At the PBEsol level, Sc substituting for Nb (5-fold site) in Ba2Nb5O9 in P4/mmm (1 in 10) shows a density of states within about 0.4 eV of the Fermi level of 0.234 states/eV per atom.
According to HSE06, a substitutional Mn impurity at the Sn site (MnSn) in L12 Pd3Sn (1 in 8) (remark: doubtful: it includes the strain energy of another functional's geometry) has a substitution energy of 0.57 eV.
At the N12 level, NaP3O8 in C2/m shows a calculated band gap of 5.20 eV.
At the r²SCAN level, a neutral As vacancy in Ga5AlP4As2 in Cm (36-atom cell) shows a calculated widest gap near the Fermi level of 0.738 eV and a calculated gap between filled and empty levels of 0.000 eV.
At the rVV10 level, NbWS2Se2 in P3m1 shows a density of states within about 0.4 eV of the Fermi level of 0.399 states/eV per atom.
According to SevenNet-l3i5 (machine-learned potential), ScZnIn in P-62m has a shear modulus (Hill average) of 15.82 GPa, a Young's modulus (Hill average) of 43.91 GPa, an elastic constant C11 of 95.38 GPa, an elastic constant C12 of 47.54 GPa, an elastic constant C13 of 63.06 GPa and an elastic constant C33 of 64.23 GPa.
At the r²SCAN level, Rb2Hg4ScAlTe8 in P222 shows a formation energy of -0.66 eV/atom.
At the EAM (force field) level, the (100) surface of TaW3Mo4 in Immm (7.9 Å film) shows a surface energy of 2.70 J/m2.
At the r²SCAN level, a substitutional Au impurity at the Ag site (AuAg) (next to 2 Ag, 4 Cu, 2 In and 3 Sn) in Ag3Cu2InSn2 in Pm (1 in 12) shows a density of states within about 0.4 eV of the Fermi level of 0.309 states/eV per atom.
At the r2SCAN+rVV10 level, the neutral Zr vacancy (VZr) in ZrCrGe in P31m (27-atom cell, from the pure elements) shows a formation energy of 3.92 eV.
According to WC, the (010) surface of monoclinic RhBi2 (3.4 Å film) has a density of states within about 0.2 eV of the Fermi level of 0.891 states/eV per atom.
According to mBEEF, a substitutional Ni impurity at the Co site (NiCo) (6-fold site) in Hf4Co7Ge6 in Im-3m (1 in 14) has a density of states within about 0.4 eV of the Fermi level of 0.527 states/eV per atom.
At the B1WC level, Ba2Zn2PAsO in Cm shows a calculated widest gap near the Fermi level of 1.664 eV and a calculated gap between filled and empty levels of 1.664 eV.
At the HSE06 level, a substitutional Na impurity at the Mg site (NaMg) in alpha-Mg2C3 (1 in 16) shows a calculated widest gap near the Fermi level of 2.041 eV and a calculated gap between filled and empty levels of 0.000 eV.
According to r²SCAN, the (001) surface of rock-salt ThN (12.8 Å film) has a density of states within about 0.2 eV of the Fermi level of 0.456 states/eV per atom.
At the SevenNet-l3i5 (machine-learned potential) level, ScSbO4 in P2_1/c shows a formation energy of -2.33 eV/atom.
According to r²SCAN, In3GaAl3N7 in Cm has a mean electron effective mass of 0.18 m_e.
At the PBEsol level, the neutral Y vacancy (VY) (next to 6 S) in Y3SeS2 in P-3m1 (24-atom cell) shows a density of states within about 0.4 eV of the Fermi level of 0.400 states/eV per atom.
According to PET-OMAD-S (machine-learned potential), the (010) surface of Sr2Ag in C2/m (8.6 Å film) has a surface energy of 0.45 J/m2.
At the MACE-MPA-0 (machine-learned potential) level, a substitutional Bi impurity at the Pb site (BiPb) (site 3 of 4) in Pb8S6SeTe in P2/m (1 in 16) shows a substitution energy of 0.57 eV.
According to PBEsol, CsZnI3 in C2/m has a shortest distance between two atoms of 2.564 Å.
According to PBEsol, Nb on a lattice site (NbPt) in face-centered cubic Pt (6.25% Nb) has a density of states within about 0.4 eV of the Fermi level of 1.166 states/eV per atom.
According to MACE-MPA-0 (machine-learned potential), a substitutional Ni impurity at the Ir site (NiIr) (next to 12 Ir) in Ir3Co in P-6m2 (1 in 27) has a substitution energy of -0.13 eV.
According to MS-PBEl, SrBeSbH in P3m1 has a mean electron effective mass of 0.47 m_e.
At the r²SCAN level, the neutral U vacancy (VU) in UAsSb in P4/nmm (24-atom cell) (remark: doubtful) shows a net spin moment of the cell of 2.991 μB.
According to PBEsol, Cs5AuAs2 in R-3m has a calculated widest gap near the Fermi level of 0.759 eV and a calculated gap between filled and empty levels of 0.759 eV.
According to PBEsol, Ta substituting for Nb in a sheet of NbTe3 (1 in 8) has a density of states within about 0.4 eV of the Fermi level of 0.461 states/eV per atom.
According to PBEsol, the (001) surface of SrZn in Pnma (12.4 Å film) has a work function of 2.80 eV.
According to r2SCAN+D3(BJ)-ATM, a sheet of SnPt2O6 in C2/m (1 layer) has a cleavage energy of 0.35 J/m2.
At the PBEsol level, the (11-20) surface of InAuSb2 in P3m1 (6.4 Å film) shows an ionization energy of 4.69 eV.
At the PBEsol level, the (100) surface of LaCoSi3 in I4mm (6.2 Å film) shows a surface energy of 1.43 J/m2.
According to PET-OMat-S (machine-learned potential), neutral interstitial B (B_i) in Mg6ZnGa in C2/m (32-atom cell, from the pure elements) has a formation energy of 1.08 eV.